Simulation summary

pristine NiAl(110), surface Ni atom (bonded to H, 6 Al and 4 Ni, and to Al of the adsorbate; 0.1 Å above the adsorbate-free surface's top heavy atom; one of 2 alike) beside intact adsorbed AlH3(NMe3), coverage = 1.08/nm2 by r²SCAN ΔSCF on r²SCAN+rVV10 geometries (remark: its lab check passed, but had no case like this) -> BE(Ni 2p3/2) relative to the Fermi edge with single-line experimental calibration 853.24 eV, XPS chemical shift of Ni 2p3/2 from the substrate component 0.37 eV, initial-state contribution to the substrate-referenced nickel 2p3/2 binding-energy shift 0.44 eV, core-hole screening contribution to the Ni 2p3/2 BE shift relative to the substrate signal -0.07 eV